CuAu2NbTe4 [P-42m]
functional: r²SCAN+rVV10
bulk modulus: 36 GPa

cubic CaF6Sn [Fm-3m, cubic]
functional: r²SCAN+rVV10
bulk modulus: 64 GPa

tetragonal CoGa2Ni [P4/mmm, tetragonal]
functional: DFT (r2SCAN)
bulk modulus: 179 GPa

cubic HfNi2O4 [Fd-3m, cubic]
functional: r²SCAN+U
bulk modulus: 184 GPa

Ag3ZrTe4 [P-43m]
functional: r²SCAN+rVV10
bulk modulus: 20 GPa

Al3VO6 [R3]
functional: r²SCAN+U
bulk modulus: 246 GPa

Mn3B [Cmcm]
functional: DFT (r2SCAN)
bulk modulus: 112 GPa

FeSiB [C2/m]
functional: DFT (r2SCAN)
bulk modulus: 212 GPa